DFT results

Within r2SCAN, InNb₂MoO₆ (Amm2) is found to have a magnetic moment per atom of 0.00 μB/atom.
Within r2SCAN, Sc₅Se₆ (C2/m) is found to have a magnetic moment per atom of 0.00 μB/atom.
2H-niobium(IV) sulfide was studied in r2SCAN+rVV10, where its magnetic moment per atom equals 0.00 μB/atom.
Within r2SCAN, Be₂GaGeSiN₅ (C222₁) is found to have a magnetic moment per atom of 0.00 μB/atom.
Within r2SCAN, Cu₂TiO₃ (Pccm) is found to have a magnetic moment per atom of 0.00 μB/atom.
Within r2SCANh, Pb₈Ti₁₅TcO₃₉N (Cm) (remark: the magnetic order is undecided) is found to have a magnetic moment per atom of 0.03 μB/atom.
Within optB86b-vdW, Bi₅InO₆(NO₃)₄F₂ (P2) is found to have a magnetic moment per atom of 0.00 μB/atom.
Within r2SCAN, ScAl₃O₆ (R3) is found to have a magnetic moment per atom of 0.00 μB/atom.
Fe₅AlSb₂ (I4/mmm) was studied in r2SCAN (remark: the magnetic order is undecided), where its magnetic moment per atom equals 1.48 μB/atom.
Within r2SCAN, PbBe₃O₄ (Ama2) is found to have a magnetic moment per atom of 0.00 μB/atom.
Y₃NiBi₃ (I-4m2) was studied in r2SCAN, where its magnetic moment per atom equals 0.00 μB/atom.
Within r2SCAN, InAlO3 (R3c) is found to have a magnetic moment per atom of 0.00 μB/atom.
Pd8As (Cmmm) was studied in r2SCAN, where its magnetic moment per atom equals 0.00 μB/atom.
CuV₂O₆ (copper(II) metavanadate) (P-1) was studied in r2SCAN+U (remark: the magnetic order is undecided), where its magnetic moment per atom equals 0.11 μB/atom.
NaCl-type stannous telluride was studied in rev-vdW-DF2, where its magnetic moment per atom equals 0.00 μB/atom.
Within r2SCAN+rVV10, MoCu₂Zn₆Sn₇As₁₆ (P-4) (remark: the magnetic order is undecided) is found to have a magnetic moment per atom of 0.04 μB/atom.
Within r2SCAN+rVV10, ThZr₂ (P6/mmm) is found to have a magnetic moment per atom of 0.00 μB/atom.
Within r2SCAN, ScPt2In (P63/mmc) is found to have a magnetic moment per atom of 0.00 μB/atom.
Within HSE06, Ba₃Ga₄O₉ (P-1) is found to have a magnetic moment per atom of 0.00 μB/atom.
Pt2Ga3 (P-3m1) was studied in r2SCAN+rVV10, where its magnetic moment per atom equals 0.00 μB/atom.
Within r2SCAN, Sn₅O₆ (P2₁) is found to have a magnetic moment per atom of 0.00 μB/atom.
ZrNb2S7 (P21/m) was studied in r2SCAN+rVV10 (remark: the magnetic order is undecided), where its magnetic moment per atom equals 0.16 μB/atom.
Ga8O11F2 (C2/m) was studied in r2SCAN+rVV10, where its magnetic moment per atom equals 0.00 μB/atom.
LiPa₃O₈ (P-62c) was studied in r2SCAN, where its magnetic moment per atom equals 0.00 μB/atom.
Within r2SCAN+rVV10, KZnHTe (P2₁/m) is found to have a magnetic moment per atom of 0.00 μB/atom.
LiCaLuMg3N4 (Pc) was studied in r2SCAN, where its magnetic moment per atom equals 0.00 μB/atom.
Within r2SCAN, RuPt (P4/nmm) is found to have a magnetic moment per atom of 0.00 μB/atom.
Ag₂ZnF₄ (Pbam) was studied in PBEsol, where its magnetic moment per atom equals 0.00 μB/atom.
Within r2SCAN, Ca2InGaO5 (Ima2) is found to have a magnetic moment per atom of 0.00 μB/atom.
InGaS₃ (Pnnm) was studied in r2SCAN+rVV10, where its magnetic moment per atom equals 0.00 μB/atom.
Within r2SCAN, Li₄HgTeO₆ (C2) is found to have a magnetic moment per atom of 0.00 μB/atom.
ZnIn₂SnN₄ (I-42m) was studied in HSE06, where its magnetic moment per atom equals 0.00 μB/atom.